Q: What does r2SCAN give for AlCaCsF<sub>6</sub> (space group F-43m)?
A: The mean atomic volume is 16 Å³ per atom.

Task: estimate the r²SCAN+rVV10 result for TaSeS (space group P6<sub>3</sub>mc).
Answer: mean atomic volume 21 Å³ per atom

Task: estimate the r2SCAN result for CoCsO<sub>2</sub> (space group I-42d).
Answer: mean atomic volume 18 Å³ per atom

Q: What does r²SCAN+rVV10 give for CsV2HS2 (space group P4/mmm)?
A: The mean atomic volume is 19 Å³ per atom.